Simulation summary

orthorhombic magnesium ditelluride (#58), (010) surface plane, 17.6 Å film by TASK => VBM depth below vacuum 5.0 eV
corundum-type indium sulphide, (10-10) surface plane, 7.6 Å film by DFT-PBEsol => VBM depth below vacuum 6.3 eV
monoclinic Pb3Zn2S5 (#12), (010) surface plane, 6.1 Å film by vdW-DF2 => VBM depth below vacuum 5.4 eV
orthorhombic RbAu2PSe4 (#23), (010) surface plane, 4.0 Å film by HISS => VBM depth below vacuum 6.2 eV
trigonal Ba3Se2Po (#164), (10-10) surface plane, 16.4 Å film by DFT (r2SCAN) => VBM depth below vacuum 4.0 eV
tetragonal CrBO4 (#82), (100) surface plane, 4.6 Å film by MS1 => VBM depth below vacuum 7.5 eV
monoclinic Cd5HgTe6 (#5), (100) surface plane, 20.7 Å film by DFT (r2SCAN) => VBM depth below vacuum 5.4 eV
monoclinic CdSnAsSb (#9), (010) surface plane, 9.0 Å film by DFT (r2SCAN) => VBM depth below vacuum 5.0 eV